DFT results

When tetragonal BaYTe2F (P4/mmm, No. 123) (in the unit cell of BaYSe2F) is calculated with r2SCAN, the avg. NN distance rNN is 2.696 angstrom and the mean bond length between the Te site and its 2 nearest neighbours is 2.792 angstrom.

We ran r2SCAN on tetragonal TiRhAl2 (P4/mmm, No. 123) (in the unit cell of TiAgAl2) and found that its avg. NN distance rNN is 2.688 angstrom and its mean bond length between the Rh site and its 12 nearest neighbours is 2.710 angstrom.

When trigonal In2AlN3 (P-3m1, No. 164) (+2.4% biaxial strain in (0001), no Poisson relaxation) is calculated with r2SCAN, the avg. NN distance rNN is 2.240 angstrom, the smallest first-neighbour distance of nitrogen is 2.165 angstrom and the maximum distance from N to its first-shell neighbors is 2.344 angstrom.

We ran r2SCAN on orthorhombic MgLuNO (Pmc2_1, No. 26) (in the unit cell of MgLaNO) and found that its avg. NN distance rNN is 2.167 angstrom and its mean bond length between the Lu site and its 4 nearest neighbours is 2.250 angstrom.

We ran r2SCAN on Ba2IrH5 (I4mm) and found that its avg. NN distance rNN is 1.986 angstrom, its unit-cell parameter a is 5.628 angstrom, its length of lattice vector c is 8.256 angstrom and its mean bond length between the Ba site and its 10 nearest neighbours is 2.871 angstrom.

When zinc-blende HgSe (-1.5% [111] uniaxial strain, lateral dimensions fixed) is calculated with r2SCAN, the avg. NN distance rNN is 2.664 angstrom, the smallest first-neighbour distance of mercury is 2.664 angstrom and the maximum distance from Hg to its first-shell neighbors is 2.665 angstrom.

We ran HSE06 on tetragonal LiLaS2 (I4_1/amd, No. 141) (in the unit cell of LiYS2) and found that its avg. NN distance rNN is 2.705 angstrom and its mean bond length between the La site and its 6 nearest neighbours is 2.756 angstrom.

When monoclinic NaVOCl4 (C2, No. 5) (in the unit cell of NaTaOCl4) is calculated with rVV10, the avg. NN distance rNN is 2.202 angstrom and the mean bond length between the V site and its 2 nearest neighbours is 1.941 angstrom.

When rhombohedral Ba2Pt (R-3m, No. 166) is calculated with r2SCAN (remark: doubtful: two programs disagree under PBEsol), the avg. NN distance rNN is 3.134 angstrom.

We ran r2SCAN on rhombohedral Sr2AuSb (R-3m, No. 166) (in the unit cell of Sr2AuAs) and found that its avg. NN distance rNN is 3.188 angstrom and its mean bond length between the Sb site and its 6 nearest neighbours is 3.179 angstrom.

When tetragonal Y3Ru2Ni (P4/mmm, No. 123) (+2% biaxial strain in (110), no Poisson relaxation) is calculated with r2SCAN, the avg. NN distance rNN is 2.930 angstrom, the smallest first-neighbour distance of yttrium is 2.909 angstrom and the maximum distance from Y to its first-shell neighbors is 3.024 angstrom.

We ran rVV10 on 1T-NbSe2 ([11-20], [0001] shear strain component = +1.8%) and found that its avg. NN distance rNN is 2.639 angstrom, its smallest first-neighbour distance of selenium is 2.639 angstrom and its maximum distance from Se to its first-shell neighbors is 2.642 angstrom.

When trigonal GaAlAs2 (P3m1, No. 156) (+1.5% biaxial strain in (0001), no Poisson relaxation) is calculated with r2SCAN, the avg. NN distance rNN is 2.478 angstrom, the smallest first-neighbour distance of gallium is 2.477 angstrom and the maximum distance from Ga to its first-shell neighbors is 2.486 angstrom.

When tetragonal ScAgPdIn (I-4m2, No. 119) (in the unit cell of ScIrPdIn) is calculated with r2SCAN, the avg. NN distance rNN is 2.812 angstrom and the mean bond length between the Ag site and its 12 nearest neighbours is 2.909 angstrom.

When trigonal VInAsF6 (P3, No. 143) is calculated with r2SCAN (remark: doubtful: two programs disagree under PBEsol), the avg. NN distance rNN is 1.960 angstrom, the length of lattice vector c is 6.452 angstrom and the mean bond length between the As site and its 3 nearest neighbours is 1.814 angstrom.

When cubic TiRuCu4 (F-43m, No. 216) (in the unit cell of TiAgCu4) is calculated with r2SCAN, the avg. NN distance rNN is 2.545 angstrom and the mean bond length between the Ru site and its 16 nearest neighbours is 2.854 angstrom.

When Ba2ScRuO6 (R-3m) (on the lattice of Ba2LaRuO6) is calculated with PBEsol, the avg. NN distance rNN is 2.232 angstrom and the mean bond length between the Sc site and its 6 nearest neighbours is 2.220 angstrom.

We ran r2SCAN on rhombohedral NiPt (R-3m, No. 166) (in the unit cell of RuPt) and found that its avg. NN distance rNN is 2.603 angstrom and its mean bond length between the Ni site and its 12 nearest neighbours is 2.659 angstrom.

We ran r2SCAN on hexagonal TaNiSi (P-62m, No. 189) (in the unit cell of ZrNiSi) and found that its avg. NN distance rNN is 2.504 angstrom and its mean bond length between the Ta site and its 15 nearest neighbours is 2.959 angstrom.

We ran r2SCAN on rhombohedral TiAlO3 (R-3, No. 148) (+1% biaxial strain in (0001), no Poisson relaxation) and found that its avg. NN distance rNN is 1.899 angstrom, its smallest first-neighbour distance of oxygen is 1.867 angstrom and its maximum distance from O to its first-shell neighbors is 2.113 angstrom.

When tetragonal NbW5Ta2 (I4/mmm, No. 139) (in the unit cell of NbW5Mo2) is calculated with r2SCAN, the avg. NN distance rNN is 2.753 angstrom and the mean bond length between the Ta site and its 8 nearest neighbours is 2.753 angstrom.

We ran r2SCAN on rhombohedral Ta2Co3Cu (R-3m, No. 166) ([0001], [1-100] shear strain component = +2.25%) and found that its avg. NN distance rNN is 2.473 angstrom, its smallest first-neighbour distance of cobalt is 2.327 angstrom and its maximum distance from Co to its first-shell neighbors is 2.392 angstrom.

When tetragonal Mg2KInS4 (I-42m, No. 121) (in the unit cell of Mg2AgInS4) is calculated with r2SCAN, the avg. NN distance rNN is 2.443 angstrom and the mean bond length between the K site and its 4 nearest neighbours is 2.809 angstrom.

When tetragonal RuIn3 (P4_2/mnm, No. 136) ([001], [110] shear strain component = +3.6%) is calculated with r2SCAN, the avg. NN distance rNN is 2.669 angstrom, the smallest first-neighbour distance of ruthenium is 2.652 angstrom and the maximum distance from Ru to its first-shell neighbors is 3.101 angstrom.

We ran r2SCAN on Ga2AlAs3 (I-4m2) (on the lattice of Ga2AlP3) and found that its avg. NN distance rNN is 2.362 angstrom and its mean bond length between the As site and its 4 nearest neighbours is 2.363 angstrom.

We ran r2SCAN on monoclinic Al3InS6 (Cm, No. 8) (+3% biaxial strain in (001), no Poisson relaxation) and found that its avg. NN distance rNN is 2.270 angstrom, its smallest first-neighbour distance of aluminum is 2.209 angstrom and its maximum distance from Al to its first-shell neighbors is 2.351 angstrom.

When Cr3Si-type V3Pt (+2.4% biaxial strain in (001), no Poisson relaxation) is calculated with r2SCAN, the avg. NN distance rNN is 2.485 angstrom, the smallest first-neighbour distance of vanadium is 2.392 angstrom and the maximum distance from V to its first-shell neighbors is 2.992 angstrom.

When InGa3P2Sb2 (P-4m2) (-3% biaxial strain in the (001) plane, other dimensions held) is calculated with HSE06, the avg. NN distance rNN is 2.471 angstrom, the smallest first-neighbour distance of phosphorus is 2.387 angstrom and the maximum distance from P to its first-shell neighbors is 2.518 angstrom.

We ran r2SCAN on cubic LiZrRuBi (F-43m, No. 216) (in the unit cell of LiZrRuSb) and found that its avg. NN distance rNN is 2.780 angstrom and its mean bond length between the Bi site and its 8 nearest neighbours is 2.780 angstrom.

When CuAuZnPbSe4 (I-4) (on the lattice of CuAuZnGeSe4) is calculated with r2SCAN, the avg. NN distance rNN is 2.400 angstrom and the mean bond length between the Pb site and its 4 nearest neighbours is 2.669 angstrom.

We ran r2SCAN on monoclinic PbHg2S3 (Cc, No. 9) (in the unit cell of CdHg2S3) and found that its avg. NN distance rNN is 2.439 angstrom.

We ran r2SCAN on tetragonal CdZn3O4 (P-4m2, No. 115) (in the unit cell of MgZn3O4) and found that its avg. NN distance rNN is 1.951 angstrom and its mean bond length between the Cd site and its 4 nearest neighbours is 2.135 angstrom.